DFT results

According to DFT-HSE06, a pair made of a silicon vacancy and a substitutional tin dopant in Si (charge 0, spin 1, about D3d symmetry, nucleus: Si with 4 Si at 2.36 to 2.39 Å, 3.92 Å from the atom with the most spin, mean of 6 alike) (remark: the ground state is unsure; the isotropic part lacks core polarization) has a ²⁹Si a$_{iso}$ of -3.96 MHz and an anisotropic ²⁹Si hyperfine constant b (A∥ = a + 2b) of -0.94 MHz.

According to DFT-HSE06, iron in an interstitial position in 4H-SiC (4H polytype, charge -1, spin 1/2, about C1 symmetry, nucleus: Si with 4 C at 1.88 to 2.00 Å and 1 Fe at 2.22 Å, 2.22 Å from the atom with the most spin) (remark: the isotropic part lacks core polarization) has a ²⁹Si a$_{iso}$ of 7.13 MHz and an anisotropic ²⁹Si hyperfine constant b (A∥ = a + 2b) of -4.07 MHz.

According to PBEsol on HSE06 geometries, Fe on Si's site in β-Si3N4 in P63/m (charge 0, spin 2, about Cs symmetry, nucleus: Si with 4 N at 1.73 Å, 3.05 Å from the atom with the most spin) (remark: the ground state is unsure; the isotropic part lacks core polarization) has a ²⁹Si a$_{iso}$ of -3.38 MHz and an anisotropic ²⁹Si hyperfine constant b (A∥ = a + 2b) of -0.59 MHz.

At the r²SCAN on HSE06 geometries level, F on O's site next to F on O's site in α-quartz SiO2 in P3221 (charge +1, spin 1/2, about C1 symmetry, nucleus: Si with 2 O at 1.58 Å and 2 F at 1.59 to 1.86 Å, 2.84 Å from the atom with the most spin) (remark: this charge is never the stable one; the isotropic part lacks core polarization) shows a ²⁹Si a$_{iso}$ of -148 MHz and an anisotropic ²⁹Si hyperfine constant b (A∥ = a + 2b) of -14.2 MHz.

According to DD-PBE0 on HSE06 geometries, a copper-for-silicon substitution in sinoite (Si$_2$N$_2$O) (charge -1, spin 1, about C1 symmetry, nucleus: Si with 1 O at 1.63 Å and 3 N at 1.69 to 1.74 Å, 3.14 Å from the atom with the most spin) (remark: the isotropic part lacks core polarization) has a ²⁹Si a$_{iso}$ of 6.63 MHz and an anisotropic ²⁹Si hyperfine constant b (A∥ = a + 2b) of -0.68 MHz.

At the PBEsol on HSE06 geometries level, a vacant germanium site in zinc-blende Si$_{0.5}$Ge$_{0.5}$ (an ordered alloy, charge -3, spin 1/2, about C2v symmetry, nucleus: Si with 3 Ge at 2.47 to 2.56 Å and 1 Si at 2.73 Å, with the most spin, mean of 2 alike) (remark: a lower, rearranged state exists; the state is in doubt; the isotropic part lacks core polarization) shows a ²⁹Si a$_{iso}$ of -420 MHz and an anisotropic ²⁹Si hyperfine constant b (A∥ = a + 2b) of -8.24 MHz.